Calculated properties

Q: What does GLLB-SC give for orthorhombic ordered Ba0.5Ca0.5Al2Se2Te2 in #21?
A: The calculated minimum direct band gap is 4.191 eV.

Task: estimate the r²SCAN+SOC result for orthorhombic Mg5Ag6In in #71.
Answer: density of states N(E) averaged over approximately E_F ± 0.4 eV 0.252 states/eV per atom

Task: estimate the PBEsol result for CoPt2Pd in P4/mmm.
Answer: elastic stiffness constant C12 130.1 GPa, elastic stiffness constant C13 193.0 GPa, elastic stiffness constant C33 337.8 GPa, elastic stiffness constant C44 118.5 GPa, largest single-site spin moment (m_max) 1.967 Bohr magnetons and m_L (most magnetic element) 0.054 Bohr magnetons

Q: What does PET-OMat-S (machine-learned potential) give for CuZr in Pm-3m?
A: The cell volume per atom is 17.4 Å³/atom.

Task: estimate the r2SCAN result for monoclinic Sr2PbH8 in #12.
Answer: crystal density 3.864 g/cm³, mean nearest-neighbor separation 2.113 Å, cell parameter a 10.07 Å, lattice parameter b 7.613 Å, lattice parameter c 4.639 Å and β (conventional cell) 109.4 deg

Q: What does HSE06 give for tetragonal CdTiGa2 in #123 (remark: without LO-TO splitting)?
A: The highest-frequency Γ mode without LO–TO splitting is 243 1/cm.

Q: What does WC give for trigonal Cs2UI6 in #164?
A: The largest single-site spin moment (m_max) is 2.080 Bohr magnetons.

Q: What does r²SCAN+D3(BJ) give for triclinic C8H12O4 in #2?
A: The calculated bandgap energy is 3.68 eV.

Task: estimate the SevenNet-0 (machine-learned potential) result for trigonal Mg5HgS4Se2 in #156.
Answer: shear modulus (VRH average) 15.54 GPa, Hill-averaged Young's modulus 42.06 GPa, elastic stiffness constant C11 71.60 GPa, elastic stiffness constant C12 40.22 GPa, elastic stiffness constant C13 34.15 GPa and elastic stiffness constant C33 69.32 GPa

Q: What does r2SCAN give for Hf2PdSi2 in C2/m?
A: The formation energy is -0.89 eV per atom.

Task: estimate the TM result for orthorhombic PtPd2Ga in #69.
Answer: calculated bandgap energy 0.00 eV

Task: estimate the LDA result for HfPtSe2Te2 in P-3m1 (remark: doubtful: it includes the strain energy of another functional's geometry).
Answer: formation energy -0.59 eV per atom